Compound	System	Functional	Remark	Thermodynamic threshold energy at 0 K [eV]
gas-phase dissociative ionization e⁻ + TiEt → Ti⁺ + C2H5 + 2 e⁻	-	CCSD(T)//ωB97X-D3(BJ)	not checked against measurements	8.85
the gas-phase dissociative electron attachment e⁻ + iPrOH → OiPr + H⁻	parent molecule: isopropanol	B2GP-PLYP-D3(BJ)//ωB97X-D3(BJ)	not checked against measurements	3.89
gas-phase electron-impact dissociative ionization C3H6 + e⁻ → H⁺ + CH3CHCH + 2e⁻	parent molecule: propene	B2GP-PLYP-D3(BJ)//ωB97X-D3(BJ)	this method's mean absolute error is over its lab check's limit	18.25
O-loss channel forming SeCl⁻ in DEA to gaseous SeOCl	-	PBE0-D3(BJ)//ωB97X-D3(BJ)	not checked against measurements	1.61
reaction As(NH2)(g) + e⁻ → As⁻(g) + NH2(g)	-	CCSD(T)//ωB97X-D3(BJ)	not checked against measurements; a ground state's spin is unsure	1.78
gas-phase dissociative electron attachment e⁻ + AlCl2(StBu) → AlCl(StBu) + Cl⁻	-	r2SCAN-D4//ωB97X-D3(BJ)	not checked against measurements	1.32
the gas-phase dissociative ionization e⁻ + MoCl(NCMe) → MoCl⁺ + MeCN + 2 e⁻	NCMe: acetonitrile	CCSD(T)//ωB97X-D3(BJ)	not checked against measurements; a ground state's spin is unsure	9.56
dissociative electron ionisation of an isolated BBrI molecule into BBr⁺, atomic iodine and 2 outgoing electrons	-	r2SCAN-D4//ωB97X-D3(BJ)	not checked against measurements	11.71
electron attachment to an isolated RuH2(PF3)4 molecule with dissociation into neutral RuH2(PF3)3 and the PF3⁻ anion	-	PBE0-D3(BJ)//ωB97X-D3(BJ)	not checked against measurements	2.17
gas-phase electron-impact dissociative ionization GeF2Br + e⁻ → F⁺ + GeFBr + 2e⁻	-	CCSD(T)//ωB97X-D3(BJ)	not checked against measurements	20.45
gas-phase dissociative ionization e⁻ + Rh(MeCp)(C2H4) → Rh(MeCp) + C2H4⁺ + 2 e⁻	-	r2SCAN-D4//ωB97X-D3(BJ)	not checked against measurements	12.33
electron-impact ion-pair formation from gas-phase SiCl2(PH3) producing SiCl2⁻ and PH3⁺	-	B2GP-PLYP-D3(BJ)//ωB97X-D3(BJ)	not checked against measurements	8.89